First-principles data

Formula	Symmetry	Case	Theory	Remark	Mean electron effective mass [m_e]	observed
Zn2Al2O5	P63/mmc	at 8 GPa	GGA-PBEsol	-	0.32	-
LiBiS2	Amm2	-	vdW-DF-C09	-	0.47	-
Cd$_5$HgZn$_2$Se$_8$	P3m1	-2% uniaxial deformation along [0001]	GGA-PBE	doubtful: the gap is so narrow that the bands may be inverted	0.04	-
Mg3CdO4	Cm	-	DFT-LDA	-	0.28	-
ordered In$_{0.5}$Ga$_{0.5}$Te	-	two-dimensional crystal	GGA-PBEsol	doubtful	0.12	-
LiNbO3-type ZnGeO3	R3c	+1% biaxial strain in the (0001) plane	GGA-PBEsol	-	0.21	-
ordered Bi$_2$S$_{1.5}$Te$_{1.5}$	-	two-dimensional crystal, +3% in-plane uniaxial strain perpendicular to the shortest lattice vector	DFT-LDA	-	0.11	-
ordered AlP$_{0.5}$As$_{0.5}$	P3m1	under +1.2% shear between [1$\bar{1}$00] and [0001]	DFT-LDA	doubtful	0.32	-
Si$_2$C$_3$	I$\bar{4}$m2	+1.2% uniaxial deformation along [001]	r2SCAN meta-GGA	-	0.36	-
cubic In$_2$Ge$_2$O$_7$	-	biaxial ε$_∥$ = +2.4%, (001) plane	GLLB-SC	-	0.23	-
ordered Hf$_{0.25}$Zr$_{0.75}$S$_2$	P$\bar{4}$m2	-	vdW-DF-cx	-	0.18	-
ZnS	P3m1	-1.2% uniaxial deformation along [0001]	RPBE	-	0.20	unstrained ZnS (phase not stated): electron mass 0.28 m_e (300 K)